| compound | symmetry | case | functional | remark | result |
|---|---|---|---|---|---|
| ThSiSe | I4/mmm | +4.5% shear deformation between [110] and [001] | HSE12s | - | electronic DOS in a window of about ±0.2 eV centered on the Fermi energy 0.081 states/eV per atom; strain energy 9.488 meV atom⁻¹; shear component of the stress tensor 2.895 GPa |
| Ti2Au intermetallic | I4/mcm | - | r²SCAN+SOC | - | electronic DOS in a window of about ±0.2 eV centered on the Fermi energy 1.303 states/eV per atom |
| VRuCuZn intermetallic | F-43m | - | PBEsol | - | electronic DOS in a window of about ±0.2 eV centered on the Fermi energy 1.042 states/eV per atom; average electron speed at the Fermi level 2.724 10⁵ m/s; spin polarization near the Fermi level 14.57 %; largest single-site spin moment (m_max) 0.467 μB |
| scandium hafnium gallium carbide (Sc3HfGa2C2) | P3m1 | - | mBEEF | - | electronic DOS in a window of about ±0.2 eV centered on the Fermi energy 0.411 states/eV per atom |
| NaCl-type indium(II) selenide | - | +2.25% biaxial strain parallel to (001) | PBEsol+SOC | - | electronic DOS in a window of about ±0.2 eV centered on the Fermi energy 0.472 states/eV per atom; average electron speed at the Fermi level 8.469 10⁵ m/s |
| Sr3GeO | Pm-3m | keeping the Ca3GeO lattice | r2SCAN | - | electronic DOS in a window of about ±0.2 eV centered on the Fermi energy 0.025 states/eV per atom |
| Heusler LuPd2Sn | - | +2.25% shear deformation between [001] and [110] | r²SCAN+SOC | - | electronic DOS in a window of about ±0.2 eV centered on the Fermi energy 0.408 states/eV per atom; average electron speed at the Fermi level 6.022 10⁵ m/s; strain energy 1.143 meV atom⁻¹; shear component of the stress tensor 0.924 GPa |
| Tl3H2F | Immm | at 1.5 gigapascals | PBEsol | - | electronic DOS in a window of about ±0.2 eV centered on the Fermi energy 0.326 states/eV per atom |
| tricopper germanide (Cu3Ge) | Pm-3m | - | WC | - | electronic DOS in a window of about ±0.2 eV centered on the Fermi energy 0.324 states/eV per atom; average electron speed at the Fermi level 9.659 10⁵ m/s |
| Nb3CoMo4 intermetallic | P4/mmm | - | PBEsol | - | electronic DOS in a window of about ±0.2 eV centered on the Fermi energy 0.895 states/eV per atom; spin polarization near the Fermi level -13.87 %; G_VRH 80.84 GPa; Hill-averaged Young's modulus 217.2 GPa; elastic constant C11 369.9 GPa; elastic constant C12 172.6 GPa |
| tungsten hemiboride (W2B) | I4/mcm | +1.5% biaxial strain parallel to (110) | AM05 | - | electronic DOS in a window of about ±0.2 eV centered on the Fermi energy 0.576 states/eV per atom |
| Li2Ga2S3Se | R3m | - | r²SCAN+D3(BJ) | - | electronic DOS in a window of about ±0.2 eV centered on the Fermi energy 0.503 states/eV per atom |
| HfCuZn4 | P6/mmm | on the lattice of HfPdZn4 | PBEsol | - | electronic DOS in a window of about ±0.2 eV centered on the Fermi energy 0.401 states/eV per atom; intraband plasma frequency ωp (isotropic average) 5.696 eV; Drude plasma frequency for light polarized in the basal plane 4.939 eV; Drude ħω_p (c-axis component) 6.967 eV; orientationally averaged ρλ figure of merit 10.94 10⁻¹⁶ Ω m²; ab-plane ρ × λ 13.51 10⁻¹⁶ Ω m² |
| Mn2FePd | Pmm2 | at 4 GPa | r²SCAN+rVV10 | doubtful: the cells may be in different spin or electronic states, so their differences needn't come from the stated change | electronic DOS in a window of about ±0.2 eV centered on the Fermi energy 0.604 states/eV per atom; average electron speed at the Fermi level 3.701 10⁵ m/s |
| Ag2Sn3 intermetallic | P-3m1 | - | HSEsol | - | electronic DOS in a window of about ±0.2 eV centered on the Fermi energy 0.313 states/eV per atom |
| Ta6AlGe | Pm-3 | - | LDA | - | electronic DOS in a window of about ±0.2 eV centered on the Fermi energy 1.296 states/eV per atom |